Computed values

* La₄O₄Se₂S (Amm2), neutral oxygen monovacancy, site 4c at 0.24 0 0.09, O-rich: DFT (r2SCAN) formation energy 6.44 eV
* Heusler Pd2ZrAl (Fm-3m), neutral Al vacancy, Al-rich: DFT (r2SCAN) formation energy 2.54 eV